DFT results

CaGa4Al (P6/mmm) / DFT (r2SCAN) / electrons per atom (filled shells, Ga 4s) 1.2 / band centre from the Fermi level (filled shells, Ga 4s) -6.11 eV / electrons per atom (filled shells, Ga 4p) 2.2 / band centre from the Fermi level (filled shells, Ga 4p) -3.58 eV / electrons per atom (filled shells, Al 3p) 1.8 / band centre from the Fermi level (filled shells, Al 3p) -4.64 eV
monoclinic F6 Li5 Na1 (C2/m) / DFT (r2SCAN) / mean Bader basin volume (Na) 6.7 Å³ / mean Bader basin volume (Li) 2.9 Å³ / mean Bader basin volume (F) 13.9 Å³
rhombohedral Ge1 S3 Sc8 Se4 (R-3m) / DFT (r2SCAN) / states at the Fermi level 0.45 per eV per atom
tetragonal Br2 Ca3 Fe2 O5 (I4/mmm) / r2SCAN+U+rVV10 shifted to the HSE06 gap / refractive index at long wavelengths 2.02 / electronic permittivity 4.09 / refractive index at 589 nm 2.08 / birefringence at long wavelengths 0.029 / birefringence at 589 nm 0.037 / Abbe number 21
hexagonal CsCdCl3 (P63/mmc) / r2SCAN+rVV10 / electron density of states mass 0.47 m_e / effective density of conduction states at 300 K 8.1e+18 per cm³ / distance to the next conduction band 0.00 eV / hole mass 1.8 m_e / hole density of states mass 7.5 m_e / effective density of valence states at 300 K 5.2e+20 per cm³
La3Sc2Ga4 (C2/m) / DFT (r2SCAN) / states at the Fermi level 0.69 per eV per atom
monoclinic Cl8 Cr1 K3 Rb3 (C2/m) / r2SCAN+U+rVV10 / mean electron effective mass 9.80 electron masses
monoclinic Ag1 Al4 Ca1 (C2/m) / DFT (r2SCAN) / unscreened plasma energy of free electrons 4.25 eV / least unscreened plasma energy over polarisations 3.88 eV / lowest plasmon 13.08 eV / plasmonic quality −ε1/ε2 at 633 nm 0.37 / sunlight absorbed by an opaque piece 30 % / daylight through a 10 nm film 15 %